DFT results

When a neutral Ga vacancy (site 2 of 2) in Ga2AlBSb4 in R3m (32-atom cell) is calculated with PBEsol, the average nearest-neighbor outward relaxation at the defect site is -0.322 Å and the maximum atomic displacement in the host lattice is 0.420 Å. We ran PBEsol on neutral v_{Cd} in Cd3 Pd1 in Pm-3m (32-atom cell) and found that its average nearest-neighbor outward relaxation at the defect site is -0.056 Å and its maximum atomic displacement in the host lattice is 0.138 Å. When neutral v_{Ru} in Ba3 O9 Ru2 Zr1 in P63/mmc (30-atom cell) is calculated with PBEsol, the average nearest-neighbor outward relaxation at the defect site is 0.097 Å and the maximum atomic displacement in the host lattice is 0.533 Å. We ran r2SCAN on neutral Ga_{In} (site 2 of 3) in Al1 Ga2 In3 N6 in Cm (36-atom cell) and found that its average nearest-neighbor outward relaxation at the defect site is -0.154 Å and its maximum atomic displacement in the host lattice is 0.169 Å. We ran r2SCAN on neutral v_{Si} (site 1 of 2) in ordered Sn0.25Si0.75O2 in Cmmm (24-atom cell) and found that its average nearest-neighbor outward relaxation at the defect site is 0.155 Å and its maximum atomic displacement in the host lattice is 0.263 Å. When neutral v_{Ge} in Ge1 Si5 in P-1 (24-atom cell) is calculated with PBE (remark: doubtful: the cell, or its vacuum, may be too small for this result), the average nearest-neighbor outward relaxation at the defect site is 0.160 Å and the maximum atomic displacement in the host lattice is 0.794 Å. We ran PBE+D3(BJ) on neutral Hg_{Cd} in ordered Cd0.5Hg0.5I2 in P-4m2 (24-atom cell) and found that its average nearest-neighbor outward relaxation at the defect site is 0.024 Å and its maximum atomic displacement in the host lattice is 0.025 Å. When a neutral Li vacancy (next to 3 Br and 1 I) in Li2BrI in P3m1 (36-atom cell) is calculated with PBEsol, the average nearest-neighbor outward relaxation at the defect site is 0.069 Å and the maximum atomic displacement in the host lattice is 0.151 Å. We ran PBEsol on neutral Va_{V} in Mn1 Ta2 V3 in R-3m (24-atom cell) (remark: doubtful: the result may have an error that comes from the set-up or the analysis) and found that its average nearest-neighbor outward relaxation at the defect site is -0.098 Å. We ran PBE on neutral Nb_{Ta} in N3 Nb2 Ta1 in P-6m2 (24-atom cell) and found that its average nearest-neighbor outward relaxation at the defect site is 0.011 Å and its maximum atomic displacement in the host lattice is 0.012 Å. When neutral In_{As} in ordered In0.5Ga0.5P0.75As0.25 in R3m (32-atom cell) is calculated with r2SCAN, the average nearest-neighbor outward relaxation at the defect site is 0.105 Å and the maximum atomic displacement in the host lattice is 0.226 Å. When neutral v_{N} (next to 6 Hf) in Hf3 N4 Nb1 in Pm-3m (32-atom cell) is calculated with PBE, the average nearest-neighbor outward relaxation at the defect site is 0.005 Å and the maximum atomic displacement in the host lattice is 0.021 Å. We ran PBE on neutral v_{Pb} in Ba1 Pb1 S1 Se1 in R3m (28-atom cell) and found that its average nearest-neighbor outward relaxation at the defect site is 0.225 Å and its maximum atomic displacement in the host lattice is 0.277 Å. When neutral v_{Se} (next to 3 Ta) in Mo1 Se4 Ta1 in P-6m2 (24-atom cell) is calculated with r2SCAN+D3(BJ), the average nearest-neighbor outward relaxation at the defect site is -0.121 Å and the maximum atomic displacement in the host lattice is 0.155 Å. We ran r2SCAN on a neutral Li vacancy in wurtzite LiBr in P63mc (36-atom cell) and found that its average nearest-neighbor outward relaxation at the defect site is 0.024 Å and its maximum atomic displacement in the host lattice is 0.045 Å. When neutral v_{O} (site 2 of 2) in ordered Ga0.5Al1.5O3 in R3 (40-atom cell) is calculated with PBEsol, the average nearest-neighbor outward relaxation at the defect site is -0.033 Å and the maximum atomic displacement in the host lattice is 0.151 Å.